First-principles data

LiBaPO₄ (P6₃); DFT (r2SCAN); mean atomic volume: 14.1 A^3/atom
LiMn₂As₂ (lithium manganese arsenide) (Immm); DFT (r2SCAN); mean atomic volume: 21.3 A^3/atom